crystal  symmetry  case  theory  result
W3Si5C8  P3m1  -  PET-OMAD-S (machine-learned potential)  lowest optical phonon at the zone centre (negative if imaginary) 39.37 cm⁻¹
C4H16Cl4FeN2  P2_1/c  at a pressure of 2 GPa  r²SCAN+D3(BJ)  lowest optical phonon at the zone centre (negative if imaginary) 34.86 cm⁻¹
ordered BeS0.5Te0.5  I-42d  -  MACE-MPA-0 (machine-learned potential)  lowest optical phonon at the zone centre (negative if imaginary) 116.3 cm⁻¹
Ni5Pd  P-62m  -  r²SCAN  lowest optical phonon at the zone centre (negative if imaginary) 96.44 cm⁻¹
GaAlPAs  Pmm2  +1.5% biaxial strain in the (100) plane  GGA-PBEsol  lowest optical phonon at the zone centre (negative if imaginary) 96.19 cm⁻¹
ScKS2  P6_3/mmc  -  LDA  lowest optical phonon at the zone centre (negative if imaginary) 65.61 cm⁻¹; mean electronic relative permittivity 6.120; long-wavelength refractive index (mean over directions) 2.474; birefringence (extraordinary less ordinary index) -0.422
NiSc5  P6_3/mmc  -  MACE-MPA-0 (machine-learned potential)  lowest optical phonon at the zone centre (negative if imaginary) -42.32 cm⁻¹
Al2Au5Ca2  P4/mmm  -  LDA  lowest optical phonon at the zone centre (negative if imaginary) 38.11 cm⁻¹
Ga5IrU  P4/mmm  uniaxial strain ∥ [100]: +1%  GGA-PBEsol  lowest optical phonon at the zone centre (negative if imaginary) 100.3 cm⁻¹
Co2AlSn2  P-3m1  -  MACE-MPA-0 (machine-learned potential)  lowest optical phonon at the zone centre (negative if imaginary) 113.7 cm⁻¹
ZnPbMg2Se4  Pm  -  PET-OMAD-S (machine-learned potential)  lowest optical phonon at the zone centre (negative if imaginary) 23.96 cm⁻¹
Ni5Fe  Cmmm  -  SevenNet-l3i5 (machine-learned potential)  lowest optical phonon at the zone centre (negative if imaginary) 160.2 cm⁻¹
TaRuNi4  F-43m  -  GGA-PBEsol  lowest optical phonon at the zone centre (negative if imaginary) 108.6 cm⁻¹
In4Pt2LuY  Amm2  -  MACE-MPA-0 (machine-learned potential)  lowest optical phonon at the zone centre (negative if imaginary) 60.38 cm⁻¹
W3Ir  Pm-3n  -  MACE-MPA-0 (machine-learned potential)  lowest optical phonon at the zone centre (negative if imaginary) -39.63 cm⁻¹
NbWSe4  Cm  -  GFN1-xTB (tight binding)  lowest optical phonon at the zone centre (negative if imaginary) 82.57 cm⁻¹